{"formula": "Ga3Zn2", "sg": "C2/m", "xc": "DFT-r2SCAN", "nearest neighbours (Ga–Ga) [Å]": 2.65, "nearest neighbours (Zn–Zn) [Å]": 2.65}
{"formula": "KAgS", "sg": "Pnma", "xc": "r2SCAN+rVV10", "bulk modulus [GPa]": 17}
{"formula": "Ir5Ru", "sg": "P4/mmm", "case": "Ru-99 Mossbauer data", "xc": "DFT-r2SCAN", "isomer shift against Ru metal (Ru) [mm/s]": -0.12, "quadrupole coupling (Ru) [mm/s]": -0.08, "field gradient Vzz (Ru) [×10²¹ V/m²]": -1.04, "field gradient's asymmetry (Ru)": 0.00}
{"formula": "Pb3Na2S4", "sg": "C2/m", "xc": "r2SCAN+rVV10", "formation energy [eV per atom]": -0.83}
{"formula": "CuAg2Cl2F", "sg": "Cmc21", "xc": "DFT-HSE06", "calculated least direct gap [eV]": 2.00, "calculated band gap with spin-orbit coupling [eV]": 1.99}
{"formula": "ScMgAuGa", "sg": "F-43m", "xc": "DFT-r2SCAN", "remark": "metallic, and in good metals electrons carry most of the heat", "bulk over shear modulus": 2.57, "longitudinal sound speed [km/s]": 4.23, "transverse sound speed [km/s]": 2.14, "mean sound speed [km/s]": 2.40, "Debye temperature [K]": 272, "minimum lattice thermal conductivity [W/(m K)]": 0.68}
{"formula": "CdTe", "sg": "Pbca", "xc": "r2SCAN+rVV10", "hole mass (along a) [m_e]": 0.24, "hole mass (along b) [m_e]": 1.1, "hole mass (along c) [m_e]": 1.3, "experiment": "CdTe (F-43m): hole mass 0.63 m_e; CdTe (zincblende, F-43m): hole mass 0.66 m_e (77 K)"}
{"formula": "Zn3Ti4", "sg": "P6/mmm", "xc": "DFT-r2SCAN", "states at the Fermi level [per eV per atom]": 0.84}